First-principles data

| formula | case | theory | remark | total electron-impact ionization cross section at 8 eV [Å²] | total electron-impact ionization cross section at 10 eV [Å²] | total electron-impact ionization cross section at 12 eV [Å²] | total electron-impact ionization cross section at 15 eV [Å²] | total electron-impact ionization cross section at 20 eV [Å²] | total electron-impact ionization cross section at 30 eV [Å²] |
|---|---|---|---|---|---|---|---|---|---|
| gaseous CoCp(CO)(py) | name: carbonyl(cyclopentadienyl)(pyridine)cobalt | binary-encounter-Bethe (BEB) theory on Hartree-Fock orbitals with an ωB97M-V threshold | not checked against measurements; a ground state's spin is unsure | 0.587 | 1.59 | 2.79 | 4.99 | 9.90 | 18.1 |